Computed values

Formula & Space group & Functional & Result \\
\hline
Ba2AgAl3Ge4 & P-4m2 & r2SCAN & nearest neighbours (Al–Ge) 2.57 Å; nearest neighbours (Ag–Ge) 2.73 Å; nearest neighbours (Ba–Ge) 3.49 Å \\
Sc4FeZn & C2/c & r2SCAN & nearest neighbours (Sc–Fe) 2.58 Å; nearest neighbours (Sc–Zn) 2.83 Å \\